{"compound": "Pb2Hg4Se3S3", "space_group": "P1", "system": "+2% biaxial strain in the (001) plane", "method": "evGW0@r²SCAN", "theoretical smallest direct gap [eV]": 2.199}